Simulation summary

crystal	system	functional	remark	result
amorphous In-Ga-Zn oxide (In:Ga:Zn = 1:3:6)	O atom (bonded to 1 In and 3 Zn; 2.97 Å from the defect) at interstitial H (charge +1; as a hydroxyl; nearest metals Zn at 2.4 Å, Ga at 2.5 Å, Zn at 2.6 Å, Zn at 2.8 Å and Zn at 2.9 Å)	HSE06 on r2SCAN geometries	such values missed their lab check; a learned potential made the glass	nuclear quadrupole coupling constant C_Q of ¹⁷O 3.13 MHz
amorphous Ga2O3	O atom (bonded to 3 Ga; 2.38 Å from the defect) at interstitial H (charge -1; as a hydroxyl; nearest metals Ga at 2.4 Å, Ga at 2.4 Å, Ga at 2.8 Å, Ga at 3.0 Å and Ga at 3.3 Å)	HSE06 on r2SCAN geometries	such values missed their lab check; a learned potential made the glass; metals trap two of the electrons, and in HSE06 such forms are almost never as stable as charge +1; includes a lasting rearrangement of the glass	nuclear quadrupole coupling constant C_Q of ¹⁷O 5.69 MHz
amorphous InGaZnO4 (cooled at 3 K/ps)	O atom (bonded to 2 Ga and 1 Zn at 1.84 to 2.04 Å), defect-free, quenched sample 4	DFT (r2SCAN)	such values missed their lab check; a learned potential made the glass	nuclear quadrupole coupling constant C_Q of ¹⁷O 5.17 MHz; quadrupolar asymmetry parameter η_Q 0.18
In-Zn-O in the amorphous phase (In:Zn at. ratio 1:5)	O atom (bonded to 1 In and 3 Zn; 3.76 Å from the defect) at interstitial H (charge +1; as a hydroxyl; nearest metals Zn at 2.5 Å, Zn at 2.5 Å, Zn at 2.5 Å, Zn at 2.6 Å and Zn at 2.7 Å)	HSE06 on r2SCAN geometries	such values missed their lab check; a learned potential made the glass	nuclear quadrupole coupling constant C_Q of ¹⁷O 2.26 MHz
In-Ga-Zn oxide (amorphous, 3:1:2 metal atomic ratio)	O atom (bonded to 2 In and 2 Zn; 2.89 Å from the defect) at interstitial H (charge -1; as H on metal; nearest metals Zn at 1.6 Å, In at 2.1 Å, Zn at 2.6 Å, Zn at 2.7 Å and Zn at 3.1 Å)	HSE06 on r2SCAN geometries	such values missed their lab check; a learned potential made the glass; usually not the lowest form at this charge; the sign means little, as η is near 1	nuclear quadrupole coupling constant C_Q of ¹⁷O 4.01 MHz
amorphous In-Ga-Zn oxide (In:Ga:Zn = 2:1:1)	O atom (bonded to 1 In, 1 Ga and 1 Zn; 3.76 Å from the defect) at interstitial H (charge -1; as a hydroxyl; nearest metals Ga at 2.4 Å, Zn at 2.5 Å, In at 2.6 Å, Zn at 2.7 Å and Ga at 3.1 Å)	LAK on r2SCAN geometries	such values missed their lab check; a learned potential made the glass; metals trap two of the electrons, and in HSE06 such forms are almost never as stable as charge +1; includes a lasting rearrangement of the glass	nuclear quadrupole coupling constant C_Q of ¹⁷O 4.31 MHz
In-Ga-O in the amorphous phase (In:Ga at. ratio 1:2)	O atom (bonded to 1 In and 2 Ga; 2.80 Å from the defect) at an O vacancy holding one H (charge +1; as H on metal; the missing O was bonded to 2 In and 2 Ga; nearest metals Ga at 1.8 Å, Ga at 2.2 Å, In at 2.3 Å, In at 2.7 Å and Ga at 3.5 Å)	HSE06 on r2SCAN geometries	such values missed their lab check; a learned potential made the glass; includes a lasting rearrangement of the glass	nuclear quadrupole coupling constant C_Q of ¹⁷O 5.30 MHz
In-Ga-Zn oxide (amorphous, 4:2:3 metal atomic ratio)	O atom (bonded to 3 In; 2.94 Å from the defect) at an O vacancy holding one H (charge -1; as H on metal; the missing O was bonded to 1 In, 1 Ga and 2 Zn; nearest metals In at 1.4 Å, In at 2.1 Å, In at 2.1 Å, Zn at 3.0 Å and Ga at 3.4 Å)	HSE06 on r2SCAN geometries	such values missed their lab check; a learned potential made the glass; metals trap two of the electrons, and in HSE06 such forms are almost never as stable as charge +1	nuclear quadrupole coupling constant C_Q of ¹⁷O 4.80 MHz